DFT results

| Compound | Space group | Case | Theory | Remark | Result | expt. |
|---|---|---|---|---|---|---|
| monoclinic BiSbSeTe2 | Cm | (010) surface, slab thickness = 4.2 Å | PBE | - | electron affinity (EA) 3.56 eV | - |
| Ta2O5 | Pbam | - | PBE0@PBE | - | calculated largest gap near E_F 5.511 eV; calculated gap between the highest occupied and lowest unoccupied levels 5.511 eV | Ta2O5 (phase not stated): band gap 3.85 eV (crystalline) |
| TiW | P21/m | (001) surface, 20.5 Å film | PBEsol | - | nearest-neighbor distance averaged over all atoms 2.647 Å; distance between the top and bottom atomic planes of the slab 18.98 Å; minimum interatomic distance 2.531 Å | - |
| cubic HfZr3N4 | Pm-3m | - | PET-OMat-S (machine-learned potential) | - | transverse wave speed c_T in a polycrystalline solid 3.864 km/s; Debye temperature from elastic constants 559.2 K | - |
| In2BAs3 | P3m1 | neutral In interstitial, under +3% of biaxial strain in the (0001) plane (on the ordered crystal's own axes), 24-atom cell | PBE | - | maximum displacement of a host atom from its unrelaxed position 0.387 Å | - |
| hexagonal MgCd2Se3 | P63mc | (10-10) surface, slab thickness = 3.8 Å | HSE06@PBE | - | electron affinity (EA) 3.49 eV | - |
| tetragonal V2FeCoPd6Ni6 | I-42m | - | vdW-DF-cx | doubtful: it includes the strain energy of another functional's geometry | enthalpy of formation -0.08 eV/atom | - |
| Pt2NiCuAl4 | C2 | Ga substituting for Pt (next to 8 Al, 2 Cu, 1 Ni and 3 Pt), 1 in 8 | r2SCAN+SOC | - | near-Fermi-level density of states (DOS, window half-width ≈ 0.4 eV) 0.283 states/eV per atom | - |
| tetragonal PZT 50/50 | P4mm | neutral zirconium antisite on the lead site (site 2 of 2), periodic cell with 30 atoms | r2SCAN | - | calculated largest gap near E_F 2.838 eV; calculated gap between the highest occupied and lowest unoccupied levels 0.000 eV | - |
| CoPtNi2Si4 | P21/m | - | PBEsol | - | near-Fermi-level density of states (DOS, window half-width ≈ 0.4 eV) 0.305 states/eV per atom | - |
| galena (PbS) | Fm-3m | (001) surface, 8.9 Å film | PBE | doubtful: it includes the strain energy of another functional's geometry | surface energy γ 0.22 J/m^2 | - |
| Ga3N2As | Imm2 | (100) surface, 5.1 Å film | MACE-MPA-0 (machine-learned potential) | - | surface energy γ 0.63 J/m^2 | - |